Calculated properties

HSE06 hybrid DFT predicts that Zn2GeSiN4 [P2_1, No. 4] has an electronic permittivity of 4.86, a refractive index of 2.20, a birefringence of 0.025, a reflectance below the gap of 0.141 and an electronic polarisability of 11.6 Å³ per formula unit.